DFT results

Formula, Space group, Method, √⟨u²⟩ per Cartesian component for Y at 0 K [Å], √⟨u²⟩ per Cartesian component for Zn at 0 K [Å]
YZn5, P6/mmm, r2SCAN, 0.042, 0.046